DFT results

crystal & case & functional & remark & energy relative to Ab Ba stacking [meV per unit cell] \\
\hline
antiparallel bilayer of BN midway between Ab Ba and Ab Cb stacking & registry given bottom first, anions in caps & RPA@PBEsol on r²SCAN+rVV10 geometries & not checked against measurements; sensitive to the layer spacing, which this method didn't relax & 7.24 \\